DFT results

| formula | symmetry | case | functional | remark | electron band mass [mₑ] |
|---|---|---|---|---|---|
| tetragonal Sr2PbTi3O9 | P4/mmm | (001) biaxial strain, ε = +1% | GGA-PBE | doubtful: the result may have an error that comes from the set-up or the analysis | 0.64 |